{"formula": "Ag1 Al1 Au4 Zn2", "sg": "R-3m, no. 166", "xc": "r2SCAN", "stiffness coefficient c11 [GPa]": 176, "stiffness coefficient c12 [GPa]": 118, "stiffness coefficient c13 [GPa]": 95.4, "stiffness coefficient c33 [GPa]": 174, "stiffness coefficient c44 [GPa]": 13.7, "stiffness coefficient c14 [GPa]": -14.9}
{"formula": "Bi2 Hf6 Ir1", "sg": "P-62m, no. 189", "xc": "r2SCAN", "cell volume per atom [Å^3/atom]": 22}
{"formula": "C3 Hf2 Zr1", "sg": "Pnma, no. 62", "xc": "r2SCAN", "avg. Bader charge (Hf) [e]": 2.06, "avg. Bader charge (Zr) [e]": 2.01, "avg. Bader charge (C) [e]": -2.04}
{"formula": "As1 Cs2 F5 O1", "sg": "I4mm, no. 107", "xc": "r2SCAN", "first-order pressure coefficient of the electronic gap [meV/GPa]": 2.3, "theoretical V(dE_g/dV) [eV]": -0.04, "theoretical direct band gap deformation potential ∂Eg,dir/∂ln V [eV]": -0.26, "K [GPa]": 18.3}
{"formula": "O4 Rh1 Ta1", "sg": "Cmmm, no. 65", "xc": "r2SCAN", "partial DOS of Rh 4d states at EF per eV and Rh atom": 0.12, "partial DOS of Ta 5d states at EF per eV and Ta atom": 0.024, "partial DOS of O 2p states at EF per eV and O atom": 0.020}
{"formula": "Ag1 Br3 Li1 Tl1", "sg": "P2₁/m, no. 11", "xc": "r²SCAN+rVV10", "effective hole mass along a direction 5° from the a axis [m_e]": 0.90, "mh* (∥ b) [m_e]": 2.2, "valence-band hole effective mass at an angle of 5° to the reciprocal axis c* [m_e]": 5.7}
{"formula": "Ge4 Pd6 Y1", "sg": "P-6m2, no. 187", "xc": "r2SCAN", "free-carrier plasma energy without interband screening [eV]": 3.13, "minimum unscreened plasma energy over polarizations [eV]": 2.99, "first (lowest) plasmon energy [eV]": 16.60, "solar absorptance of an opaque sample [%]": 44, "luminous transmittance of a 10 nm thick film [%]": 23, "hyperbolic bandwidth [eV]": 0.00}
{"formula": "Ca2 Pd1 Pt3 Si4", "sg": "P-4m2, no. 115", "xc": "r2SCAN", "stiffness coefficient c11 [GPa]": 198, "stiffness coefficient c12 [GPa]": 75.7, "stiffness coefficient c13 [GPa]": 119, "stiffness coefficient c33 [GPa]": 206, "stiffness coefficient c44 [GPa]": 58.5, "stiffness coefficient c66 [GPa]": 19.5}
{"formula": "Fe1 Pt1 Ru1 Ta1", "sg": "Pmmm, no. 47", "xc": "r2SCAN", "resistivity × MFP, worst axis [×10⁻¹⁶ Ω m²]": 13.7, "current spin polarization [%]": -46}
{"formula": "Ag3 Al1 Ba2 Sn4", "sg": "P-4m2, no. 115", "case": "119Sn Mössbauer parameters", "xc": "r2SCAN", "site-averaged isomer shift δIS (CaSnO₃ or SnO₂ reference) [mm/s]": 2.06}
{"formula": "Cl6 Li1 Nb1 Tl1", "sg": "P-31c, no. 163", "xc": "r²SCAN+rVV10", "distance to the convex hull [meV/atom]": 51, "atomization energy per atom [eV atom⁻¹]": 3.68, "crystallographic density Dx [g/cm³]": 3.53, "DFT+SOC formation energy [eV atom⁻¹]": -1.594}
{"formula": "B4 Dy1 Ni1", "sg": "I4/mmm, no. 139", "xc": "r2SCAN", "electric field gradient Vzz at Ni [×10²¹ V/m²]": -3.46, "Ni quadrupolar asymmetry parameter ηQ": 0.78, "Ni quadrupolar coupling magnitude [MHz]": 13.5, "highest Ni NQR frequency [MHz]": 7.43}